FRhS (P2_1/c) by DFT (r2SCAN) -> bulk modulus B 120 GPa
MnRu2V3 (P4/mmm) by DFT (r2SCAN) -> bulk modulus B 171 GPa
AgGa2Mg2 (P4/mbm) by DFT (r2SCAN) -> bulk modulus B 65 GPa
Ga2RhTi5 (I4/mmm) by DFT (r2SCAN) -> bulk modulus B 138 GPa
Mn4RuTa5 (P4/mmm) by DFT (r2SCAN) -> bulk modulus B 259 GPa
MgMnO12P3Ti (Cc) by r²SCAN+U -> bulk modulus B 133 GPa
Al4Hf3Pd2 (C2/m) by DFT (r2SCAN) -> bulk modulus B 139 GPa
AuMoV (C2/m) by DFT (r2SCAN) -> bulk modulus B 173 GPa
Hf6Al2N (Fm-3m) by DFT (r2SCAN) -> bulk modulus B 138 GPa
As4La5Te (Immm) by r²SCAN+rVV10 -> bulk modulus B 70 GPa
K2Ni3S4 (Fddd) by DFT (r2SCAN) -> bulk modulus B 31 GPa
Sc8P3NS3 (R-3m) by DFT (r2SCAN) -> bulk modulus B 96 GPa
MgCrP4O12 (C2/c) by r²SCAN+U -> bulk modulus B 68 GPa
KNa2BO3 (Pmmn) by DFT (r2SCAN) -> bulk modulus B 54 GPa
BGeNdO5 (P2_1/c) by DFT (r2SCAN) -> bulk modulus B 139 GPa
InNb4Se4Te4 (R3m) by r²SCAN+rVV10 -> bulk modulus B 57 GPa
C3O2Y8 (C2/m) by DFT (r2SCAN) -> bulk modulus B 85 GPa
IrSbSe (P2_1/c) by DFT (r2SCAN) -> bulk modulus B 136 GPa
NNb3O7Sr (Cm) by DFT (r2SCAN) -> bulk modulus B 121 GPa
Gd3Ru4Si12 (Cmce) by DFT (r2SCAN) -> bulk modulus B 154 GPa
MgRu2W (P4/mmm) by DFT (r2SCAN) -> bulk modulus B 190 GPa
LaCuMgS3 (P21/m) by DFT (r2SCAN) -> bulk modulus B 69 GPa
Ba3In9Pd2 (Immm) by DFT (r2SCAN) -> bulk modulus B 43 GPa
PdSe6Ti3 (R-3) by DFT (r2SCAN) -> bulk modulus B 60 GPa